Calculated properties

Pb3SSeTe (C2/m), (100) surface, 6.5 Å film; r²SCAN; ionization potential 4.42 eV
CdI2-type cobalt bromide, two-dimensional (2D) nanosheet, 2-layer-thick film; HSE; ionization potential 7.41 eV